{"formula": "InAs", "sg": "F-43m, no. 216", "case": "tensile axis ∥ [100], all other σij = 0", "xc": "HSE06 on r²SCAN geometries", "remark": "the same calculation in r2SCAN missed its lab check; a rough estimate, from a coarse k-mesh", "ideal tensile strength estimated at the r2SCAN peak strain [GPa]": 17.0}
{"formula": "amorphous InGaZnO4 (cooled at 3 K/ps)", "case": "H atom (neighbours Zn at 1.64 Å (which has 3 O), In at 2.06 Å (4 O); nearest O at 2.71 and 2.75 Å) at an O vacancy holding one H (charge +1; as H on metal; the missing O was bonded to 1 In, 1 Ga and 2 Zn; nearest metals Zn at 1.8 Å, In at 2.2 Å, Zn at 2.3 Å, Zn at 3.0 Å and Ga at 3.1 Å)", "xc": "r2SCAN meta-GGA", "remark": "such values missed their lab check, which had only other elements; a learned potential made the glass", "²H QCC (C_Q) [MHz]": 0.050, "asymmetry ηQ of the quadrupole coupling tensor": 0.51}
{"formula": "Ga-Zn-O in the amorphous phase (Ga:Zn at. ratio 1:5)", "case": "Zn atom (neighbours O at 1.89, 1.96, 2.06 and 2.15 Å; nearest metal Zn at 2.69 Å; 4.09 Å from the defect) at interstitial H (charge 0; as H on metal; nearest metals Zn at 1.6 Å, Zn at 1.7 Å, Zn at 2.6 Å, Zn at 2.7 Å and Ga at 3.3 Å)", "xc": "r2SCAN meta-GGA", "remark": "a learned potential made the glass; the structure isn't a minimum in HSE06; this form is never the stable one in HSE06", "Ns↑ − Ns↓ in the atom's PAW sphere [electrons]": -0.003, "l = 1 projected spin population in the atom's PAW augmentation sphere [electrons]": -0.001, "d spin density integrated over the atom's PAW sphere [electrons]": 0.018}
{"formula": "ferroelectric LiTaO3", "case": "zinc at the lithium position (Zn_Li)", "xc": "DD-RSH-CAM", "remark": "this method missed its lab check", "donor level (+1/0) above Ev [eV]": 6.17, "donor level (+1/0) below Ec [eV]": 0.46}
{"formula": "dissociation step *SiF2(CH3)2 → *SiF2CH3 + *CH3 on the (110) facet of Mo", "xc": "RPBE//rev-vdW-DF2", "remark": "DFT didn't follow the whole path; the reactant is unbound in this method, so this means little", "activation energy from the adsorbed reactant [eV]": 1.11}
{"formula": "Ga-Zn-O in the amorphous phase (Ga:Zn at. ratio 1:2)", "case": "Ga atom (bonded to 4 O; 2.59 Å from the defect) at an O vacancy (charge +2; the missing O was bonded to 1 Ga and 2 Zn; nearest metals Zn at 2.1 Å, Ga at 2.5 Å, Zn at 2.5 Å, Ga at 2.6 Å and Ga at 3.7 Å)", "xc": "HSE06 on r²SCAN geometries", "remark": "such values missed their lab check; a learned potential made the glass", "⁷¹Ga C_Q [MHz]": -13.3}
{"formula": "BN_ads → B_ads + N_ads on the (111) surface of rhodium", "xc": "RPBE//rev-vdW-DF2", "activation energy from the adsorbed reactant [eV]": 1.17}
{"formula": "a-SiO2 with a surface OH coverage of 4.1 per nm²", "case": "MoF6 adsorbed on a full inhibitor layer of bis(dimethylamino)dimethylsilane (bound by SiMe2(NMe2)2 + H* → SiC4H12N* + C2H7N; 2.1 per nm²), A = 1.45 nm², P = 10 Pa", "xc": "transition-state theory on rev-vdW-DF2//r²SCAN+rVV10", "remark": "not checked against measurements; one patch of a glass that a learned potential made; the slab has a lower form; with estimated vibrations", "log10 of the equilibrium site occupancy (fraction of sites) by the intact molecule at 400 °C, neglecting reactions": -7.8}
{"formula": "ZrO2 (polar orthorhombic, No. 29) doped with Gd and Nb on 12.5% and 12.5% of the cation sites respectively", "case": "cell and ions relaxed to zero stress, single Zr24Gd4Nb4O64 SQS cell, single-domain state, 1 along the long axis, 3 along P measured from the fluorite phase", "xc": "r2SCAN meta-GGA", "remark": "not checked against measurements", "C44 [GPa]": 75, "C55 [GPa]": 61, "C66 [GPa]": 102}
{"formula": "GaN", "case": "interstitial iron (Fe_i), charge +2, spin 2, about Cs symmetry, nucleus: Ga with 4 N at 1.84 to 2.20 Å and 1 Fe at 2.31 Å, 2.31 Å from the atom with the most spin", "xc": "DD-PBE0 on HSE06 geometries", "⁶⁹Ga quadrupole coupling constant [MHz]": -56.6, "Voronoi spin population of the atom [electrons]": -0.006}
{"formula": "amorphous HfO2 with 6.7 OH per nm²", "case": "reaction Hf(NEtMe)4 → HfC12H32N4(H)* (in which the surface's O-H bond parts, with what it took from the surface in brackets; Hf(NEtMe)4 = tetrakis(ethylmethylamido)hafnium) at a full inhibitor layer of butylphosphonic acid (bound by BuPO3H2 + OH* → PC4H10O3* + H2O; 3.3 per nm²), less one molecule per cell,, 1.19 nm² cell", "xc": "rev-vdW-DF2//r²SCAN+rVV10", "remark": "not checked against measurements; from a constrained structure, not a true saddle; one patch of a glass that a learned potential made", "transition-state energy relative to the separated reactants [eV]": -1.14, "change in transition-state energy on inhibition, inhibited minus uninhibited, most favourable site on each surface [eV]": 0.08}
{"formula": "COS adsorbate on a bare germanium (100) substrate, p(2×2) buckled-dimer surface", "case": "adsorbed as the whole molecule, 0.78 per square nanometre", "xc": "RPBE-D3//r²SCAN+rVV10", "remark": "the same calculation in r2SCAN+rVV10 missed its lab check", "adsorption energy (negative if bound) [eV]": -0.66}
{"formula": "fluorinated wurtzite ZnO(0001), with 5.6 bridging F per nm²", "case": "etch step *ZnF + HF(g) → *ZnF-F + H (on 1 O) (HF splitting its H-F bond), at a site with one O that starts bonded to Zn at 1.93, Zn at 1.93, Zn at 1.93 and Zn at 1.98 Å, 1.08 nm² cell", "xc": "HSE06-D3(BJ)//r²SCAN+rVV10", "remark": "the polar slab has an unscreened field", "calculated gap between the highest occupied and lowest unoccupied levels of the thin slab before reaction, including surface states [eV]": 2.91, "slab HOMO energy vs. vacuum before the reaction step [eV]": -7.64, "vacuum-referenced lowest unoccupied eigenvalue of the slab prior to the step [eV]": -4.73, "calculated Eg of the thin slab at the TS, surface states included [eV]": 2.93, "calculated energy gap Eg of the thin slab with its surface states after reaction, before product desorption [eV]": 2.93}
{"formula": "boron-doped wurtzite GaN (4.17% of cation sites)", "case": "(0001) layer under equibiaxial strain of +3%, one Ga46B2N48 special quasi-random cell, domain-wall-free polarity inversion through the h-BN-like layered structure", "xc": "DFT-LDA", "remark": "not checked against measurements", "transition-state energy for polarization switching, relative to the initial polar state [meV per formula unit]": 421.9, "ΔE between final and initial polarization states, E_final − E_initial, with dopants kept on their original sites [meV per formula unit]": 0.0}
{"formula": "oxidation of the Si–Si bond in the silicon cluster model SiH2(OH)–SiH2SiH3 by aqueous peracetic acid", "case": "stepwise oxidation mechanism, 3 additional explicit waters, etchant concentration 1 mol/L", "xc": "PBE0-D3(BJ)/SMD//B3LYP-D4", "remark": "this method missed its lab check", "Gibbs free energy barrier at 25 °C (largest rise from the reactants or any preceding minimum) [kJ mol⁻¹]": 75.4, "log10 of the per-bond transition state theory rate in s⁻¹ at 25 °C in 1 M etchant": -0.4}
{"formula": "amorphous Si3N4, surface groups: 4.3 NH2/nm² + 4.3 NH/nm²", "case": "inhibitor layer of pinacolborane (bound by HBpin + H* → BC6H12O2* + H2), 1.16 nm² supercell", "xc": "optB88-vdW//r²SCAN+rVV10", "remark": "r2SCAN+rVV10 missed its lab check on layers' densities and losses; one patch of a glass that a learned potential made; the slab has a lower form", "reaction energy per added molecule from 0 to 0.9 per nm² [eV]": -1.36, "reaction energy per added molecule from 0.9 to 1.7 per nm² [eV]": -1.39, "reaction energy per added molecule from 1.7 to 2.6 per nm² [eV]": -0.89}
{"formula": "amorphous Ga2O3", "case": "reaction Ga-O + H2O → Ga-OH + H-O of one molecule with one Ga-O bond, mean over 3 typical bonds", "xc": "r²SCAN+rVV10", "remark": "this method missed its lab check on reaction energies; a learned potential made the glass; the search is unsure in glasses with a metal; many such bonds gave no path; at some sites the attacked bond doesn't fully break", "net reaction energy E_rxn (reference: molecule in vacuum and empty glass matrix, negative values favorable) [eV]": -0.34}
{"formula": "Ti(0001) with 5.1 Cl per nm² on its terrace", "case": "etch step *TiCl2 + *Cl → TiCl3(g) (the Ti is an adatom, and takes Cl from the terrace), 1.19 nm² cell", "xc": "rev-vdW-DF2//r²SCAN+rVV10", "remark": "not checked against measurements; its electronic state is in doubt; r2SCAN+rVV10's magnetism here may be an artefact; the product is barely a minimum", "reaction energy with the adsorbed products as the final state [eV]": 0.27}
{"formula": "bare Al(111)", "case": "surface Al atom (bonded to 2 Al, and to O and Mo of the adsorbate; 2.2 Å above the adsorbate-free surface's top heavy atom) beside the adsorbed product of the step MoO2Cl* → MoO2* + Cl* (earlier: MoO2Cl2 dissociates at its bond to Cl), coverage 0.91 per nm²", "xc": "r²SCAN on r²SCAN+rVV10 geometries", "remark": "the product may have lower forms", "ground-state q_Bader(Al) [e]": 0.90, "QTAIM charge of Al in the presence of the core hole, including the hole's charge [e]": 0.46}
{"formula": "2H-phase WS2 (P63/mmc) with 4.17% Ta-for-W substitution (dopant concentration 7.7×10²⁰ cm⁻³)", "case": "bulk layered host at its undoped r2SCAN+rVV10 lattice constants, regularly spaced neutral dopants, without spin-orbit effects", "xc": "TASK on r²SCAN+rVV10 geometries", "remark": "the same calculation in HSE06 missed its lab check", "calculated doping-induced band gap change between the host-like band edges [eV]": -0.061}
{"formula": "sp²-bonded a-BN", "case": "one HCl molecule, solute at rest in its lowest-energy site in one amorphous cell, centred 2.63 Å from the nearest atom of the solute-free host, minimum solute–host separation r(H–N) = 1.47 Å", "xc": "r²SCAN+rVV10", "remark": "the glass is a bond-switching model; for the intact gas, which may also react with the glass", "rigid-host harmonic ω_max of the guest [cm^-1]": 1510, "2nd highest harmonic normal-mode frequency of the gas species with the glass network fixed [cm^-1]": 900, "3rd largest harmonic wavenumber of the guest species with the host immobilized [cm^-1]": 800, "4th highest harmonic frequency of the guest (host atoms fixed) [cm^-1]": 230, "5th highest harmonic frequency of the guest (host atoms fixed) [cm^-1]": 110, "6th highest harmonic frequency of the guest (host atoms fixed) [cm^-1]": 50}
{"formula": "SiCl2OCH(CH3)2* → CH3CH(CH3)O* + SiCl2* on TiSi2(021) (C49, Si-term., a < c < b)", "xc": "optB88-vdW//rev-vdW-DF2", "remark": "the same calculation in rev-vdW-DF2 missed its lab check", "activation energy from the adsorbed reactant [eV]": 0.59}
{"formula": "pseudomorphic double layer of rhodium on the (111) surface of iridium", "xc": "DFT (PBEsol)", "remark": "the added element's arrangement is assumed", "work function Φ [eV]": 5.28}
{"formula": "4H-SiC", "sg": "P63mc", "case": "vacancy of C, on the quasi-cubic site of C, net spin 0 μB at charge +2 and 1 μB at charge +1", "xc": "DD-r²SCAN", "remark": "the carrier changes its orbital on the way; from an extrapolated curve; such barriers missed their lab check, and real ones can be far lower", "classical electron trapping barrier from configuration-coordinate potential energy curves, defect charge +2 before capture [eV]": 0.65}